Calculated properties

| formula | functional | remark | step-foot adsorption energy, E_ads = E(slab+atom) − E(slab) − E(atom) [eV] |
|---|---|---|---|
| Ru/Rh(100), single adatom at a close-packed step | PBEsol | the same calculation in r2SCAN+rVV10 missed its lab check on metal adatoms; functionals disagree on its spin | -6.805 |
| homoepitaxial Ru adatom at the A step of Ru(0001) (square microfacet, Al in every third edge site) | r2SCAN+rVV10 | this method missed its lab check on metal adatoms; the slab's magnetism may be an artefact; the added element's arrangement is assumed | -6.330 |
| a single Mo adatom at a close-packed step of Mo(110) | r2SCAN+rVV10 | this method missed its lab check on metal adatoms; the slab's magnetism may be an artefact | -5.396 |
| single Cu adatom at an A-type step on Cu(111) with 50% Ti in the edge row, at every other site | RPBE | the same calculation in r2SCAN+rVV10 missed its lab check on metal adatoms; the added element's arrangement is assumed | -2.915 |
| a single Ir adatom at an A step (with a square microfacet), with Al in every second site of its edge, of Ir(111) | RPBE | the same calculation in r2SCAN+rVV10 missed its lab check on metal adatoms; the adatom is metastable, as it's lower once it enters or rearranges the surface; the added element's arrangement is assumed | -6.224 |
| single Al adatom at an A-type step on Al(111) with 50% Mn in the edge row, at every other site | PBEsol | the same calculation in r2SCAN+rVV10 missed its lab check on metal adatoms; the adatom is partly embedded, or the surface buckles under it; the added element's arrangement is assumed | -4.051 |